First-principles data

O vacancy with 2 N in place of 2 O beside it near the interface of amorphous Al2O3 on β-Ga2O3(-201), interface 1, 1.1 Å deep in β-Ga2O3 by HISS (remark: one site in one model; the defect moves or rebonds away from this site; includes a wider rearrangement of the stack; the same calculation in HSE06 missed its lab check) -> thermodynamic transition level ε(+1/0) relative to the β-Ga2O3 VBM 3.38 eV
V_O–2H complex near the a-SiO2/β-Ga2O3(-201) interface, interface 1, 1.0 Å deep in β-Ga2O3 by DFT (r2SCAN) (remark: one site in one model; a metastable level in HSE06; the passivant doesn't stay bonded at the defect; its depth differs with its charge; the same calculation in HSE06 missed its lab check) -> thermodynamic transition level ε(+2/+1) relative to the β-Ga2O3 VBM 2.91 eV